a mean-field microkinetic model on r2SCAN+rVV10//rev-vdW-DF2 (worse than guessing on published processes) run on thermal ALD of CuAl2 on Al-terminated θ-CuAl2(001) from [Cu(iPr-amd)]2, then AlI3, then H2, doses: 10 Pa for 2 s then 100 Pa for 10 s then 100 Pa for 10 s, with 5 s purges, iPr-amd: N,N'-diisopropylacetamidinate (remark: this model missed its lab check; the precursor already loosens a ligand as it lands; the model has no sink for the precursor's carbon, so any that stays limits growth; saturation is unsure, as dense layers rebuild the surface; no growth of CuAl2, with solid AlN favoured; that may be false, as this functional puts deposition too far uphill; not yet steady) finished: net Al growth per cycle (400 °C) = 0.00 atoms/nm², net Cu growth per cycle (400 °C) = 0.00 atoms/nm²
a mean-field microkinetic model on optB88-vdW//rev-vdW-DF2 (worse than guessing on published processes) run on thermally driven ALD of NiAl by alternating exposure of the mixed aluminum/nickel-terminated NiAl(110) surface to (cyclopentadienyl)nitrosylnickel and then Al(C2H5)3, doses: 10 Pa for 2 s then 100 Pa for 10 s, with 5 s purges (remark: this model missed its lab check; the model has no sink for the precursor's carbon, so any that stays limits growth; no growth of NiAl, with solid Al2O3 favoured; that may be false, as this functional puts deposition too far uphill; not yet steady) finished: net Al growth per cycle (400 °C) = 0.045 atoms/nm², net Ni growth per cycle (400 °C) = 0.0051 atoms/nm²
a mean-field microkinetic model on r2SCAN+rVV10//rev-vdW-DF2 (worse than guessing on published processes) run on thermal ALD of RuAl on Al-terminated RuAl(100) from Ru(chd)(CO)3, then Al(CH3)3, then H2, doses: 10 Pa for 2 s then 100 Pa for 10 s then 100 Pa for 10 s, with 5 s purges, chd: 1,3-cyclohexadiene (remark: this model missed its lab check; growth from the precursor alone may be false; the model has no sink for the precursor's carbon, so any that stays limits growth; the cycles deposit an excess of the co-reactant's metal, with solid Al2O3 favoured; the co-reactant alone keeps depositing its own metal) finished: net Al growth per cycle (400 °C) = 67 atoms/nm², net Ru growth per cycle (400 °C) = 0.00 atoms/nm²
a mean-field microkinetic model on RPBE//rev-vdW-DF2 (worse than guessing on published processes) run on Al3Sc thermal ALD (Sc(Me-amd)3/purge/AlCl3/purge/H2/purge) on Al3Sc(111) with mixed Al/Sc termination, doses: 10 Pa for 2 s then 100 Pa for 10 s then 100 Pa for 10 s, with 5 s purges, Me-amd: N,N'-dimethylacetamidinate (remark: this model missed its lab check; the precursor already loosens a ligand as it lands; the model has no sink for the precursor's carbon, so any that stays limits growth; saturation is unsure, as dense layers rebuild the surface; no growth of Al3Sc; that may be false, as this functional puts deposition too far uphill) finished: net Al growth per cycle (200 °C) = -0.28 atoms/nm², net Sc growth per cycle (200 °C) = -0.092 atoms/nm²
a mean-field microkinetic model on rev-vdW-DF2 (worse than guessing on published processes) run on thermal ALD of TiAl on Al-terminated γ-TiAl(110) from TiCl4, then AlH3(N(CH3)3), doses: 10 Pa for 2 s then 100 Pa for 10 s, with 5 s purges (remark: this model missed its lab check; some by-products' volatility is assumed; saturation is unsure, as dense layers rebuild the surface; growth, off the film's composition, with solid TiH2 favoured; the co-reactant alone keeps depositing its own metal; the outcome rests on a by-product's vapour pressure, which is very unsure) finished: net Al growth per cycle (200 °C) = 3.3 atoms/nm², net Ti growth per cycle (200 °C) = 1.1 atoms/nm²
a mean-field microkinetic model on rev-vdW-DF2 (worse than guessing on published processes) run on thermal ALD of CoAl on Al/Co-terminated CoAl(110) from Co(CO)3(NO), then Al(N(CH3)2)3, then H2, doses: 10 Pa for 2 s then 100 Pa for 10 s then 100 Pa for 10 s, with 5 s purges (remark: this model missed its lab check; growth from the precursor alone may be false; the model has no sink for the precursor's carbon, so any that stays limits growth; saturation is unsure, as dense layers rebuild the surface; self-limited growth, off the film's composition, with solid Al2O3 favoured) finished: net Al growth per cycle (300 °C) = 0.00 atoms/nm², net Co growth per cycle (300 °C) = 2.7 atoms/nm², net Al growth per cycle (400 °C) = 0.019 atoms/nm², net Co growth per cycle (400 °C) = 6.1 atoms/nm²
a mean-field microkinetic model on r2SCAN+rVV10//rev-vdW-DF2 (worse than guessing on published processes) run on thermal ALD of IrAl on Al/Ir-terminated IrAl(110) from Ir(acac)(CO)2, then AlH3(N(CH3)3), doses: 10 Pa for 2 s then 100 Pa for 10 s, with 5 s purges, acac: acetylacetonate (remark: this model missed its lab check; growth from the precursor alone may be false; the model has no sink for the precursor's carbon, so any that stays limits growth; the cycles deposit an excess of the co-reactant's metal, with solid AlN favoured; the co-reactant alone keeps depositing its own metal) finished: net Al growth per cycle (400 °C) = 48000 atoms/nm², net Ir growth per cycle (400 °C) = 0.026 atoms/nm²
a mean-field microkinetic model on r2SCAN+rVV10//rev-vdW-DF2 (worse than guessing on published processes) run on thermal ALD of RhAl on Al/Rh-terminated RhAl(110) from Rh(CH2CHCH2)3, then AlI3, then H2, doses: 10 Pa for 2 s then 100 Pa for 10 s then 100 Pa for 10 s, with 5 s purges (remark: this model missed its lab check; the model has no sink for the precursor's carbon, so any that stays limits growth; self-limited growth) finished: net Al growth per cycle (200 °C) = 1.6 atoms/nm², net Rh growth per cycle (200 °C) = 2.0 atoms/nm², net Al growth per cycle (300 °C) = 1.5 atoms/nm², net Rh growth per cycle (300 °C) = 1.5 atoms/nm², net Al growth per cycle (400 °C) = 1.3 atoms/nm², net Rh growth per cycle (400 °C) = 1.3 atoms/nm²
a mean-field microkinetic model on RPBE//rev-vdW-DF2 (worse than guessing on published processes) run on thermal ALD Al3Ta film deposited on the Al-terminated Al3Ta(110) substrate by dosing TaCl5 before Al(CH3CH(CH2)CH3)3 in each cycle, doses: 10 Pa for 2 s then 100 Pa for 10 s, with 5 s purges (remark: this model missed its lab check; saturation is unsure, as dense layers rebuild the surface; no growth of Al3Ta; that may be false, as this functional puts deposition too far uphill) finished: net Al growth per cycle (200 °C) = 0.00 atoms/nm², net Ta growth per cycle (200 °C) = 0.00 atoms/nm², net Al growth per cycle (300 °C) = 0.00 atoms/nm², net Ta growth per cycle (300 °C) = 0.00 atoms/nm², net Al growth per cycle (400 °C) = -0.29 atoms/nm², net Ta growth per cycle (400 °C) = -0.094 atoms/nm²
a mean-field microkinetic model on r2SCAN+rVV10//rev-vdW-DF2 (worse than guessing on published processes) run on thermal ALD of Al3Ti on Al-terminated Al3Ti(110) from TiBr4, then AlI3, then H2, doses: 10 Pa for 2 s then 100 Pa for 10 s then 100 Pa for 10 s, with 5 s purges (remark: this model missed its lab check; no growth of Al3Ti; that may be false, as this functional puts deposition too far uphill) finished: net Al growth per cycle (100 °C) = 0.00 atoms/nm², net Ti growth per cycle (100 °C) = 0.00 atoms/nm²